DFT results

[PET-OMAD-S (machine-learned potential)] ordered PtTe0.25S0.75 in I-42m (remark: doubtful: the cell and its end members may not have kept one structure): mixing energy relative to PtS and PtTe in the P42/mmc structure = 84.17 meV atom⁻¹